{"compound": "La2Pd3Au", "space_group": "Fmmm", "method": "r²SCAN", "mean net atomic charge of La from Bader analysis [e]": 1.63, "mean net atomic charge of Pd from Bader analysis [e]": -0.79, "mean net atomic charge of Au from Bader analysis [e]": -0.90}
{"compound": "EuAg2Te2", "space_group": "P-3m1", "method": "r2SCAN+rVV10", "mean net atomic charge of Ag from Bader analysis [e]": 0.16, "mean net atomic charge of Eu from Bader analysis [e]": 1.38, "mean net atomic charge of Te from Bader analysis [e]": -0.85}
{"compound": "Fr3Bi2Cl9", "space_group": "P-3m1", "method": "r2SCAN+rVV10", "mean net atomic charge of Fr from Bader analysis [e]": 0.89, "mean net atomic charge of Bi from Bader analysis [e]": 1.71, "mean net atomic charge of Cl from Bader analysis [e]": -0.68}
{"compound": "CaAg2CoF6", "space_group": "P21/c", "method": "r2SCAN+U", "mean net atomic charge of Ag from Bader analysis [e]": 0.78, "mean net atomic charge of Ca from Bader analysis [e]": 1.67, "mean net atomic charge of Co from Bader analysis [e]": 1.55, "mean net atomic charge of F from Bader analysis [e]": -0.80}
{"compound": "CaPdAsO6", "space_group": "P312", "method": "r²SCAN", "mean net atomic charge of Ca from Bader analysis [e]": 1.68, "mean net atomic charge of Pd from Bader analysis [e]": 1.61, "mean net atomic charge of As from Bader analysis [e]": 2.87, "mean net atomic charge of O from Bader analysis [e]": -1.03}
{"compound": "NbFeIrGa", "space_group": "F-43m", "method": "r²SCAN", "mean net atomic charge of Nb from Bader analysis [e]": 1.27, "mean net atomic charge of Fe from Bader analysis [e]": 0.01, "mean net atomic charge of Ir from Bader analysis [e]": -1.56, "mean net atomic charge of Ga from Bader analysis [e]": 0.29}
{"compound": "zircon-type ScPO4", "space_group": "I41/amd", "method": "r²SCAN", "mean net atomic charge of Sc from Bader analysis [e]": 2.21, "mean net atomic charge of P from Bader analysis [e]": 3.89, "mean net atomic charge of O from Bader analysis [e]": -1.52}
{"compound": "K2LiAl3F12", "space_group": "R-3m", "method": "r²SCAN", "mean net atomic charge of K from Bader analysis [e]": 0.93, "mean net atomic charge of Li from Bader analysis [e]": 0.93, "mean net atomic charge of Al from Bader analysis [e]": 2.64, "mean net atomic charge of F from Bader analysis [e]": -0.89}
{"compound": "MgSb6S8I4", "space_group": "P-1", "method": "r2SCAN+rVV10", "mean net atomic charge of Mg from Bader analysis [e]": 1.70, "mean net atomic charge of Sb from Bader analysis [e]": 1.22, "mean net atomic charge of S from Bader analysis [e]": -0.92, "mean net atomic charge of I from Bader analysis [e]": -0.43}
{"compound": "HfZrN2", "space_group": "P63/mmc", "method": "r²SCAN", "mean net atomic charge of Hf from Bader analysis [e]": 2.22, "mean net atomic charge of Zr from Bader analysis [e]": 1.63, "mean net atomic charge of N from Bader analysis [e]": -1.92}
{"compound": "RbK5O3", "space_group": "C2/m", "method": "r2SCAN+rVV10", "mean net atomic charge of Rb from Bader analysis [e]": 0.74, "mean net atomic charge of K from Bader analysis [e]": 0.76, "mean net atomic charge of O from Bader analysis [e]": -1.51}
{"compound": "C14H12CoN8", "space_group": "P-1", "method": "r2SCAN+rVV10", "mean net atomic charge of Co from Bader analysis [e]": 1.29, "mean net atomic charge of C from Bader analysis [e]": 0.14, "mean net atomic charge of N from Bader analysis [e]": -0.51, "mean net atomic charge of H from Bader analysis [e]": 0.07}
{"compound": "Sc6CrRu5", "space_group": "Cmmm", "method": "r²SCAN", "mean net atomic charge of Sc from Bader analysis [e]": 1.46, "mean net atomic charge of Cr from Bader analysis [e]": -0.27, "mean net atomic charge of Ru from Bader analysis [e]": -1.70}
{"compound": "Ag6Mo10O33", "space_group": "P-1", "method": "r²SCAN", "mean net atomic charge of Ag from Bader analysis [e]": 0.82, "mean net atomic charge of Mo from Bader analysis [e]": 2.77, "mean net atomic charge of O from Bader analysis [e]": -0.99}
{"compound": "Ba2Mg3Al", "space_group": "R-3m", "method": "r²SCAN", "mean net atomic charge of Ba from Bader analysis [e]": 0.95, "mean net atomic charge of Mg from Bader analysis [e]": 0.01, "mean net atomic charge of Al from Bader analysis [e]": -1.93}
{"compound": "Sc2Ni3Ga9", "space_group": "C2/c", "method": "r²SCAN", "mean net atomic charge of Sc from Bader analysis [e]": 1.46, "mean net atomic charge of Ni from Bader analysis [e]": -0.58, "mean net atomic charge of Ga from Bader analysis [e]": -0.13}